Task: estimate the r2SCAN ΔSCF on r2SCAN+rVV10 geometries result for a surface As atom (bonded to H and 3 Ga; 0.4 Å below the adsorbate-free surface's top heavy atom) beside the adsorbed product of the step H2 → H* + H* (H2 dissociates at a bond to H) on bare GaAs(110) (coverage 0.74 per nm²) (remark: its lab check passed, but had no case like this; its calibration, in a metal, may not carry over; the product may have lower forms).
Answer: BE(As 3d5/2) relative to E_vac of the surface prior to adsorption (single-line experimental calibration) 46.39 eV